According to DFT-LDA, wurtzite Zn0.67Mg0.33O with S on 2.08% of the anion sites (stress-free, one quasi-random Zn32Mg16O47S cell, single domain) (remark: not checked against measurements) has a stress-form piezoelectric constant (e33) of 1.46 C/m2, a stress-form piezoelectric constant (e31) of -0.66 C/m2, a stress-form piezoelectric constant (e15) of -0.49 C/m2 and an effective piezoelectric stress coefficient e31,f of a clamped film of -1.47 C/m2.
According to ωB97M-V/C-PCM//B3LYP-D4 with no outer waters and a literature proton hydration energy, the aqueous equilibrium [Hg(NH3)(H2O)5]²⁺ ⇌ [Hg(NH3)(OH)(H2O)2]⁺ + 2 H2O + H⁺ (remark: the same calculation in ωB97M-V/SMD missed its lab check) has a −log K_a at 25 °C of -4.2.
According to r2SCAN+rVV10, a C atom (bonded to 3 H and N; one of 4 alike) of intact adsorbed SiMe2(NMe2)2 on bare NiAl(110) (coverage 1.08 per nm²) has a shortest C–H bond length of 1.09 Å, a C-H bond length (max) of 1.10 Å, a d(C–N) of 1.48 Å and a vertical distance above the highest heavy atom of the adsorbate-free surface of 3.0 Å.
According to ωB97M-V//ωB97X-D3(BJ), the dissociation of gaseous CHFClBr⁺ into CHFCl and Br⁺ (remark: not checked against measurements) has a dissociation energy D_0 of 3.72 eV.
At the HSE06 ΔSCF on r2SCAN geometries level, the point defect Mg(B) in cubic boron nitride (charge -1, atom: N with 3 B at 1.50 Å and 1 Mg at 1.82 Å, 1.8 Å from the defect) (remark: such values missed their lab check) shows a N 1s core-level shift relative to the perfect crystal of -2.09 eV.
At the r²SCAN level, interstitial H in cubic Y2O3 (Ia-3) (charge +1, C1 symmetry, local vibrational mode: the highest of 3, mainly a stretch of O-H) (remark: rough, as the stretch pulls hard on its neighbours) shows a harmonic frequency shift on replacing the defect's hydrogen with deuterium of -888.3 cm^-1, a harmonic isotopic frequency ratio ω_H/ω_D (D substituted for the H atom of the defect) of 1.372 and a harmonic wavenumber shift Δν for ¹⁸O-for-¹⁶O substitution at one oxygen atom 0.99 Å from the defect's hydrogen of -11.0 cm^-1.
At the transition-state theory on optB88-vdW//r2SCAN+rVV10 level, the reaction RuO4 → RuO4* (in which the surface's N-Si bond parts) on amorphous Si3N4 bearing 4.3 fluorine atoms and 4.3 NH groups per square nanometer (1.16 nm² cell, gas at 10 Pa) (remark: r2SCAN+rVV10 missed its lab check on sticking probabilities; its edge-sharing tetrahedra may be unusually reactive; one patch of a glass that a learned potential made; the product can fall back, so it assumes a further step that takes 1 s; the slab has a lower form; with estimated vibrations) shows a log10 of the net rate per site in s⁻¹ at 150 °C, ignoring competing reactions of -11.7, a log10 of the net rate per site in s⁻¹ at 250 °C, ignoring competing reactions of -12.0, a log10 of the net rate per site in s⁻¹ at 350 °C, ignoring competing reactions of -12.2 and a log10 of the net rate per site in s⁻¹ at 450 °C, ignoring competing reactions of -12.3.
At the PBE0-D3(BJ) on r2SCAN+rVV10 geometries level, the reaction Si-O + H2 → Si-H + H-O of one molecule with one Si-O bond in amorphous SiO2 (OH/Si = 1/6, modeled as Si36O75H6) (at the bond with the lowest transition state found) (remark: barely checked against measurements; the glass is a bond-switching model; probably about 0.2 eV too low, to judge by coupled cluster on molecules) shows a ΔE‡ relative to the molecule's lowest minimum beside the bond of 2.12 eV.
At the transition-state theory with Eckart tunneling on CCSD(T)//ωB97X-D3(BJ) level, the gas-phase oxidative addition Ir(C2H4)Cp + NH3 → IrH(C2H4)(NH2)Cp (remark: the same calculation in ωB97M-V missed its lab check on rates; overstated, as the saddle lies below the reactants; may be far slower at low pressure; its basis overbinds saddles with such heavy atoms, so the barrier is probably too low) shows a log10 of the bimolecular rate constant in cm³/(molecule·s) at 100 °C (high-pressure limit) of -12.7, a log10 of the bimolecular rate constant in cm³/(molecule·s) at 200 °C (high-pressure limit) of -12.9, a log10 of the bimolecular rate constant in cm³/(molecule·s) at 300 °C (high-pressure limit) of -12.9 and a log10 of the bimolecular rate constant in cm³/(molecule·s) at 400 °C (high-pressure limit) of -12.9.
At the RPBE//rev-vdW-DF2 level, the surface reaction Si2Cl6* → SiCl2SiCl3* + Cl* on the Ni-terminated δ-Ni2Si(100) surface (axes b < a < c) (remark: the saddle is mainly another motion than the bond's breaking; the reactant is unbound in this method, so this means little) shows an activation energy from the adsorbed reactant of 0.45 eV.
According to r2SCAN + T-matrix and Boltzmann transport, the point defect Na(C) in 3C-carborundum (charge +3, Na relaxed off the site, no free-carrier scattering, 1e20 defects/cm³) (remark: this method missed its lab check on dopants that give free carriers; the defect's scattering is probably a little low; rough, as an atom is too loosely held to be harmonic) has a mean phonon scattering rate at 2 THz due solely to defect-induced IFC changes of 670 ns⁻¹, a mean phonon scattering rate at 3 THz due solely to defect-induced IFC changes of 44 ns⁻¹, a mean phonon scattering rate at 4 THz due solely to defect-induced IFC changes of 21 ns⁻¹, a mean phonon scattering rate at 6 THz due solely to defect-induced IFC changes of 64 ns⁻¹, a mean phonon scattering rate at 8 THz due solely to defect-induced IFC changes of 140 ns⁻¹ and a mean phonon scattering rate at 12 THz due solely to defect-induced IFC changes of 140 ns⁻¹.
According to harmonic transition-state theory on optB88-vdW//rev-vdW-DF2, the surface step SiBr(ads) → Br(ads) + Si(ads) on TaSi2(10-12) with Si termination (remark: the same calculation in rev-vdW-DF2 missed its lab check on barriers; the saddle has no imaginary mode on a rigid slab; an earlier saddle may be higher) has a log10 k_fwd (s⁻¹) at 200 °C of 6.9, a log10 k_fwd (s⁻¹) at 300 °C of 7.8, a log10 k_fwd (s⁻¹) at 400 °C of 8.5 and a log10 of the reverse rate constant in s⁻¹ at 300 °C, per site at unit coverages of 6.2.